Calculated properties

Task: estimate the DD-RSH-CAM result for Ge on Al's site in YAG (Y3Al5O12) in Ia-3d (on the 24d site with 4 O neighbours at a mean 1.77 Å).
Answer: shortest Ge–O separation, defect charge +1 1.75 angstrom, Ge dopant offset from the lattice site at q = +1 0.00 angstrom, shortest Ge–O separation, defect charge -1 1.91 angstrom and Ge dopant offset from the lattice site at q = -1 0.28 angstrom

Task: estimate the r2SCAN+rVV10//rev-vdW-DF2 result for the decomposition IrCl* ⟶ Ir* + Cl* over Al/Ir-terminated IrAl(110) (remark: this method puts whole depositions too far uphill).
Answer: ΔE_rxn (species adsorbed separately) 0.60 eV

Task: estimate the rev-vdW-DF2 with HSE06 band edges result for a Na_i center in ceria (CeO2) (chemical potentials referenced to the elemental phases) (remark: a lower state may be missing; not checked against measurements).
Answer: formation energy for EF in the middle of the band gap -0.12 eV and stable charge state q at midgap EF 1 e

Task: estimate the RPBE on r2SCAN geometries result for iridium interstitial in amorphous TaC (relaxed from the largest voids, site-averaged) (remark: not checked against measurements; a learned potential made the glass; the glass settled further at some sites).
Answer: solution energy relative to bulk Ir -0.68 eV

Task: estimate the HSE06-D3(BJ)//r2SCAN+rVV10 result for the reaction Cl* + H* → HCl(g) (recombinative desorption) at neighbouring atoms of two dimers in one row (Si-Cl and Ge-H) on otherwise H-terminated Si(001)-(2×1) (surface cell area 2.36 nm²) (remark: not checked against measurements).
Answer: energy of reaction to the separated products 2.87 eV, ΔEr to the adsorbed product state, prior to desorption 2.63 eV and desorption energy of the gaseous product 0.24 eV

Q: What does r2SCAN-D4//ωB97X-D3(BJ) give for the gas-phase dissociative electron attachment e⁻ + GaH(NMe2) → GaH + NMe2⁻ (remark: not checked against measurements)?
A: The thermochemical threshold Eth(0 K) is 1.29 eV.

Q: What does rev-vdW-DF2 give for the reaction AlH3(N(CH3)3)* → AlH3* + N(CH3)3* on Al/Ni-terminated NiAl(110) precovered with 12.8 Al per nm² (0.94 nm² surface supercell) (remark: this method missed its lab check on clean surfaces' barriers; only an estimate, as no saddle converged; the clean surface's value is doubtful)?
A: The change in apparent activation energy relative to the clean surface, both measured from the gas phase is 0.66 eV.

Q: What does a mean-field microkinetic model on optB88-vdW//rev-vdW-DF2 (worse than guessing on published processes) give for thermal ALD of CoAl on Al/Co-terminated CoAl(110) from CoCl2, then AlI3, then H2 (doses: 10 Pa for 2 s then 100 Pa for 10 s then 100 Pa for 10 s, with 5 s purges) (remark: this model missed its lab check; growth from the precursor alone may be false; saturation is unsure, as dense layers rebuild the surface; self-limited growth, off the film's composition)?
A: The net areal density of Al atoms added per cycle at 400 °C is 1.0 atoms/nm² and the net areal density of Co atoms added per cycle at 400 °C is 8.0 atoms/nm².